HSE06 on r2SCAN geometries run on amorphous Ga-Zn-O with Ga:Zn = 1:5, Ga atom (bonded to 4 O; 3.98 Å from the defect) at interstitial H (charge +1; as a hydroxyl; nearest metals Zn at 2.4 Å, Zn at 2.5 Å, Zn at 2.5 Å, Zn at 2.6 Å and Zn at 2.6 Å) (remark: such values missed their lab check; a learned potential made the glass) finished: ⁷¹Ga QCC (C_Q) = -13.7 MHz
LAK on r2SCAN geometries run on amorphous Ga-Zn-O with Ga:Zn = 5:1, Ga atom (bonded to 4 O; 2.84 Å from the defect) at interstitial H (charge +1; as a hydroxyl; nearest metals Ga at 2.3 Å, Zn at 2.3 Å, Ga at 2.6 Å, Ga at 2.7 Å and Ga at 2.8 Å) (remark: such values missed their lab check; a learned potential made the glass; includes a lasting rearrangement of the glass) finished: ⁷¹Ga QCC (C_Q) = 21.8 MHz
LAK on r2SCAN geometries run on amorphous Ga-Zn-O with Ga:Zn = 1:1, Ga atom (bonded to 4 O; 3.88 Å from the defect) at an O vacancy (charge 0; the missing O was bonded to 1 Ga and 2 Zn; nearest metals Zn at 1.4 Å, Ga at 1.7 Å, Zn at 1.9 Å, Ga at 3.1 Å and Ga at 3.4 Å) (remark: such values missed their lab check; a learned potential made the glass) finished: ⁷¹Ga QCC (C_Q) = 13.9 MHz
HSE06 on r2SCAN geometries run on amorphous In-Ga-O with In:Ga = 1:2, Ga atom (neighbours O at 1.85, 1.87 and 1.88 Å; H at 1.60 Å; nearest metal Ga at 3.06 Å; 1.6 Å from the defect) at an O vacancy holding one H (charge +1; as H on metal; the missing O was bonded to 1 In and 2 Ga; nearest metals Ga at 1.8 Å, Ga at 1.9 Å, In at 2.1 Å, Ga at 3.0 Å and Ga at 3.3 Å) (remark: such values missed their lab check; a learned potential made the glass) finished: ⁷¹Ga QCC (C_Q) = 16.5 MHz, asymmetry parameter η of the electric field gradient tensor = 0.60
HSE06 on r2SCAN geometries run on amorphous indium gallium zinc oxide with an atomic ratio of In:Ga:Zn = 1:1:2, Ga atom (bonded to 4 O; 2.29 Å from the defect) at interstitial H (charge -1; as a hydroxyl; nearest metals Ga at 2.3 Å, Zn at 2.5 Å, Ga at 2.5 Å, Ga at 2.8 Å and Zn at 3.0 Å) (remark: such values missed their lab check; a learned potential made the glass; metals trap two of the electrons, and in HSE06 such forms are almost never as stable as charge +1; includes a lasting rearrangement of the glass) finished: ⁷¹Ga QCC (C_Q) = 12.2 MHz
r2SCAN run on amorphous InGaZnO4 quenched at 3 K/ps, Ga atom (bonded to 4 O; 2.32 Å from the defect) at an O vacancy holding two H (charge 0; as two H on metals; the missing O was bonded to 2 In and 2 Zn; nearest metals In at 2.0 Å, Zn at 2.0 Å, Zn at 2.2 Å, In at 2.7 Å and Ga at 3.3 Å) (remark: such values missed their lab check; a learned potential made the glass) finished: ⁷¹Ga QCC (C_Q) = -13.8 MHz, asymmetry parameter η of the electric field gradient tensor = 0.46
r2SCAN run on non-crystalline Ga2O3, Ga atom (bonded to 4 O at 1.84 to 1.86 Å) (the higher in coupling of 2 such), non-defective cell, melt-quench realization 8 (remark: such values missed their lab check; a learned potential made the glass) finished: ⁷¹Ga QCC (C_Q) = 6.6 MHz, asymmetry parameter η of the electric field gradient tensor = 0.65
HSE06 on r2SCAN geometries run on amorphous indium gallium zinc oxide with an atomic ratio of In:Ga:Zn = 1:4:1, Ga atom (bonded to 4 O; 2.29 Å from the defect) at interstitial H (charge +1; as a hydroxyl; nearest metals Ga at 2.3 Å, Ga at 2.4 Å, Zn at 2.5 Å, Zn at 2.6 Å and Ga at 3.1 Å) (remark: such values missed their lab check; a learned potential made the glass; the sign means little, as η is near 1) finished: ⁷¹Ga QCC (C_Q) = 11.2 MHz
HSE06 on r2SCAN geometries run on amorphous Ga-Zn-O with Ga:Zn = 2:1, Ga atom (with a share of the trapped electrons; neighbours O at 1.84, 1.85 and 1.95 Å; nearest metal Ga at 2.43 Å; 1.62 Å from the defect) at an O vacancy (charge 0; the missing O was bonded to 2 Ga and 2 Zn; nearest metals Ga at 1.6 Å, Ga at 1.8 Å, Zn at 2.5 Å, Zn at 2.6 Å and Zn at 2.8 Å) (remark: such values missed their lab check; a learned potential made the glass) finished: ⁷¹Ga QCC (C_Q) = -20.2 MHz, asymmetry parameter η of the electric field gradient tensor = 0.55
r2SCAN run on amorphous In-Ga-O with In:Ga = 2:1, Ga atom (neighbours O at 1.85, 1.89 and 1.94 Å; H at 1.58 Å; nearest metal In at 3.22 Å; 1.58 Å from the defect) at an O vacancy holding one H (charge +1; as H on metal; the missing O was bonded to 1 In and 2 Ga; nearest metals Ga at 1.9 Å, Ga at 2.5 Å, In at 2.6 Å, In at 2.9 Å and Ga at 3.6 Å) (remark: such values missed their lab check; a learned potential made the glass) finished: ⁷¹Ga QCC (C_Q) = -24.6 MHz, asymmetry parameter η of the electric field gradient tensor = 0.83
r2SCAN run on amorphous indium gallium zinc oxide with an atomic ratio of In:Ga:Zn = 2:3:1, Ga atom (bonded to 4 O; to 5 O without the defect; 2.20 Å from the defect) at an O vacancy (charge +2; the missing O was bonded to 2 In and 2 Ga; nearest metals Ga at 2.2 Å, In at 2.4 Å, In at 2.5 Å, Ga at 3.0 Å and Ga at 3.3 Å) (remark: such values missed their lab check; a learned potential made the glass) finished: ⁷¹Ga QCC (C_Q) = -14.3 MHz, asymmetry parameter η of the electric field gradient tensor = 0.46
HSE06 on r2SCAN geometries run on amorphous indium gallium zinc oxide with an atomic ratio of In:Ga:Zn = 2:1:1, Ga atom (bonded to 5 O; 2.54 Å from the defect) at interstitial H (charge -1; as a hydroxyl; nearest metals In at 2.4 Å, Ga at 2.5 Å, In at 2.8 Å, In at 2.8 Å and In at 3.2 Å) (remark: such values missed their lab check; a learned potential made the glass; it may ionize in a larger cell; metals trap two of the electrons, and in HSE06 such forms are almost never as stable as charge +1; includes a lasting rearrangement of the glass) finished: ⁷¹Ga QCC (C_Q) = -23.0 MHz
HSE06 on r2SCAN geometries run on amorphous In-Ga-Zn oxide (In:Ga:Zn = 3:1:1), Ga atom (bonded to 5 O at 1.89 to 2.03 Å), defect-free, quenched sample 6 (remark: such values missed their lab check; a learned potential made the glass) finished: ⁷¹Ga QCC (C_Q) = 18.3 MHz
LAK on r2SCAN geometries run on amorphous In-Ga-Zn oxide (In:Ga:Zn = 5:1:3), Ga atom (bonded to 4 O; 3.52 Å from the defect) at an O vacancy holding one H (charge -1; as H on metal; the missing O was bonded to 2 In and 2 Zn; nearest metals Zn at 1.7 Å, Zn at 2.0 Å, In at 2.3 Å, In at 2.4 Å and Ga at 3.5 Å) (remark: such values missed their lab check; a learned potential made the glass; it may ionize in a larger cell; metals trap two of the electrons, and in HSE06 such forms are almost never as stable as charge +1) finished: ⁷¹Ga QCC (C_Q) = 22.5 MHz
HSE06 on r2SCAN geometries run on amorphous indium gallium zinc oxide with an atomic ratio of In:Ga:Zn = 1:3:2, Ga atom (bonded to 4 O; 2.80 Å from the defect) at interstitial H (charge -1; as H on metal; nearest metals Zn at 1.8 Å, In at 2.0 Å, Zn at 2.6 Å, Ga at 2.8 Å and Ga at 2.9 Å) (remark: such values missed their lab check; a learned potential made the glass; usually not the lowest form at this charge) finished: ⁷¹Ga QCC (C_Q) = 6.1 MHz
r2SCAN run on amorphous In-Ga-Zn oxide (In:Ga:Zn = 3:1:2), Ga atom (with a share of the trapped electrons; neighbours O at 1.88, 1.88, 2.08 and 2.14 Å; nearest metal In at 2.71 Å; 1.79 Å from the defect) at an O vacancy with one H 2.3 Å away (charge -1; as H on metal; the missing O was bonded to 3 In and 1 Ga; the metals nearest to the vacant site are Ga at 1.8 Å, In at 2.1 Å, In at 2.3 Å, In at 2.7 Å and Zn at 3.0 Å) (remark: such values missed their lab check; a learned potential made the glass; the structure isn't a minimum in HSE06; it may ionize in a larger cell; metals trap two of the electrons, and in HSE06 such forms are almost never as stable as charge +1; the sign means little, as η is near 1) finished: ⁷¹Ga QCC (C_Q) = -18.4 MHz, asymmetry parameter η of the electric field gradient tensor = 0.97
LAK on r2SCAN geometries run on amorphous In-Ga-O with In:Ga = 1:5, Ga atom (bonded to 4 O; to 5 O without the defect; 2.06 Å from the defect) at an O vacancy (charge +2; the missing O was bonded to 3 Ga; nearest metals Ga at 2.1 Å, Ga at 2.4 Å, Ga at 3.0 Å, Ga at 3.1 Å and Ga at 3.6 Å) (remark: such values missed their lab check; a learned potential made the glass; includes a lasting rearrangement of the glass) finished: ⁷¹Ga QCC (C_Q) = -24.9 MHz
r2SCAN run on amorphous In-Ga-O with In:Ga = 1:1, Ga atom (bonded to 4 O; to 5 O without the defect; 2.86 Å from the defect) at an O vacancy holding two H (charge +2; as one H on metal and a hydroxyl; the missing O was bonded to 3 Ga; nearest metals Ga at 1.9 Å, Ga at 2.0 Å, Ga at 2.4 Å, In at 3.3 Å and Ga at 3.3 Å) (remark: such values missed their lab check; a learned potential made the glass) finished: ⁷¹Ga QCC (C_Q) = -23.7 MHz, asymmetry parameter η of the electric field gradient tensor = 0.72
HSE06 on r2SCAN geometries run on amorphous indium gallium zinc oxide with an atomic ratio of In:Ga:Zn = 3:2:1, Ga atom (bonded to 5 O at 1.87 to 2.15 Å), non-defective cell, melt-quench realization 6 (remark: such values missed their lab check; a learned potential made the glass) finished: ⁷¹Ga QCC (C_Q) = -12.4 MHz
LAK on r2SCAN geometries run on amorphous indium gallium zinc oxide with an atomic ratio of In:Ga:Zn = 1:2:1, Ga atom (bonded to 4 O; 3.50 Å from the defect) at interstitial H (charge -1; as H on metal; nearest metals Ga at 1.6 Å, Ga at 2.7 Å, Zn at 2.7 Å, Zn at 3.0 Å and Zn at 3.3 Å) (remark: such values missed their lab check; a learned potential made the glass; usually not the lowest form at this charge) finished: ⁷¹Ga QCC (C_Q) = -21.3 MHz
HSE06 on r2SCAN geometries run on amorphous Ga-Zn-O with Ga:Zn = 1:2, Ga atom (bonded to 4 O at 1.82 to 1.89 Å) (the lower in coupling of 2 such), non-defective cell, melt-quench realization 7 (remark: such values missed their lab check; a learned potential made the glass) finished: ⁷¹Ga QCC (C_Q) = 14.5 MHz
LAK on r2SCAN geometries run on amorphous In-Ga-Zn oxide (In:Ga:Zn = 2:1:2), Ga atom (bonded to 4 O; to 5 O without the defect; 2.07 Å from the defect) at an O vacancy (charge +2; the missing O was bonded to 1 In, 1 Ga and 2 Zn; nearest metals Ga at 2.1 Å, Zn at 2.4 Å, In at 2.6 Å, Zn at 2.8 Å and In at 3.1 Å) (remark: such values missed their lab check; a learned potential made the glass; includes a lasting rearrangement of the glass) finished: ⁷¹Ga QCC (C_Q) = 25.6 MHz
HSE06 on r2SCAN geometries run on amorphous indium gallium zinc oxide with an atomic ratio of In:Ga:Zn = 1:3:6, Ga atom (bonded to 4 O at 1.77 to 1.89 Å), non-defective cell, melt-quench realization 6 (remark: such values missed their lab check; a learned potential made the glass) finished: ⁷¹Ga QCC (C_Q) = -20.4 MHz
r2SCAN run on amorphous indium gallium zinc oxide with an atomic ratio of In:Ga:Zn = 2:1:3, Ga atom (bonded to 4 O; 2.76 Å from the defect) at interstitial H (charge +1; as a hydroxyl; nearest metals Zn at 2.6 Å, Ga at 2.8 Å, In at 2.8 Å, In at 2.8 Å and Ga at 2.9 Å) (remark: such values missed their lab check; a learned potential made the glass; includes a lasting rearrangement of the glass) finished: ⁷¹Ga QCC (C_Q) = -12.9 MHz, asymmetry parameter η of the electric field gradient tensor = 0.69